r²SCAN gives a (101̄0)-oriented surface of Ba3 Po1 Se2 (P3̄m1) (film 16.4 angstroms in thickness) a surface energy σ of 0.81 J/m2.
HSE predicts that the (001) surface of gamma-MnO2 (C2/m) (6.0 Å film) (remark: not the ground state) has a surface energy σ of 0.87 J/m2.
HSE predicts that a (010)-oriented surface of Cl1 Lu1 Mo1 O4 (P1̄) (film 11.9 angstroms in thickness) has a surface energy σ of 0.35 J/m2.
GGA-PBEsol gives a (101̄0)-oriented surface of Au2 Cu1 Mg3 Y3 (P6̄2m) (film 19.6 angstroms in thickness) a surface energy σ of 1.34 J/m2.
HISS gives a (101)-oriented surface of P2 Sr1 Zn2 (I4/mmm) (film 11.2 angstroms in thickness) (remark: doubtful: it includes the strain energy of another functional's geometry) a surface energy σ of 0.65 J/m2.
PET-OMat-S (machine-learned potential) predicts that a (0001)-oriented surface of Al3 Ir1 (P6₃/mmc) (film 7.7 angstroms in thickness) has a surface energy σ of 1.22 J/m2.
HSE gives a (100)-oriented surface of Al5 Au1 Pt1 Sr1 (Imm2) (film 6.2 angstroms in thickness) (remark: doubtful: it includes the strain energy of another functional's geometry) a surface energy σ of 1.19 J/m2.
GGA-PBEsol predicts that the (010) surface of Cd5S3Se2 (Cm) (6.3 Å film) has a surface energy σ of 0.41 J/m2.
r²SCAN+rVV10 gives a (110)-oriented surface of F6 Fr1 Mn1 Rb1 (F4̄3m) (film 12.5 angstroms in thickness) (remark: doubtful: it includes the strain energy of another functional's geometry) a surface energy σ of 0.20 J/m2.
HSE predicts that a (100)-oriented surface of Au5 Pd4 (I4/mmm) (film 17.0 angstroms in thickness) (remark: doubtful: it includes the strain energy of another functional's geometry) has a surface energy σ of 1.38 J/m2.
r²SCAN gives a (100)-oriented surface of As1 Cd1 K1 (P4/nmm) (film 11.3 angstroms in thickness) a surface energy σ of 0.47 J/m2.
rev-vdW-DF2 predicts that a (112̄0)-oriented surface of Al1 Au2 Ca1 (R3̄m) (film 4.5 angstroms in thickness) (remark: doubtful: it includes the strain energy of another functional's geometry) has a surface energy σ of 0.99 J/m2.
HSE predicts that the (110) surface of Mn2Ag2AlS6 (C2/m) (9.7 Å film) (remark: doubtful: it includes the strain energy of another functional's geometry) has a surface energy σ of 0.40 J/m2.
revTPSS gives a (112̄0)-oriented surface of lithium borocarbide (P6₃/mmc) (film 8.2 angstroms in thickness) (remark: doubtful: it includes the strain energy of another functional's geometry) a surface energy σ of 2.76 J/m2.
r²SCAN predicts that a (112̄0)-oriented surface of C2 Ti1 V1 (P6₃/mmc) (film 6.0 angstroms in thickness) (remark: doubtful: the cells may be in different spin or electronic states, so their differences needn't come from the stated change) has a surface energy σ of 3.29 J/m2.
GGA-PBEsol predicts that a (100)-oriented surface of In1 S1 Y3 (Cmcm) (film 3.9 angstroms in thickness) has a surface energy σ of 1.23 J/m2.
SevenNet-0 (machine-learned potential) gives a (112̄0)-oriented surface of Cs1 Rb1 Se4 Y2 (P6̄m2) (film 4.2 angstroms in thickness) a surface energy σ of 0.33 J/m2.
GGA-PBEsol predicts that a (110)-oriented surface of ordered PdIn₀.₇₅Al₀.₂₅ (P4/mmm) (film 4.4 angstroms in thickness) has a surface energy σ of 1.09 J/m2.
SCAN predicts that the (010) surface of CdS (Pmmn) (19.1 Å film) (remark: doubtful: it includes the strain energy of another functional's geometry) has a surface energy σ of 0.30 J/m2.
r²SCAN predicts that a (001)-oriented surface of cotunnite-type manganous fluoride (Pnma) (film 13.7 angstroms in thickness) (remark: not the ground state; doubtful: the cells may differ in a second way, such as a distortion that only some of them made, so their differences needn't come from the stated change) has a surface energy σ of 0.47 J/m2.
MACE-MPA-0 (machine-learned potential) predicts that the (010) surface of Pb3S2Te (C2/c) (13.0 Å film) has a surface energy σ of 0.13 J/m2.
r²SCAN+rVV10 predicts that a (010)-oriented surface of Ag1 Co1 La2 (P2₁/m) (film 6.7 angstroms in thickness) has a surface energy σ of 0.83 J/m2.
r²SCAN gives a (100)-oriented surface of Rh1 V7 (I4/mmm) (film 6.3 angstroms in thickness) a surface energy σ of 2.89 J/m2.
LDA gives a (0001)-oriented surface of As8 Pd3 Rh1 (R3̄) (film 3.5 angstroms in thickness) (remark: doubtful: it includes the strain energy of another functional's geometry) a surface energy σ of 0.93 J/m2.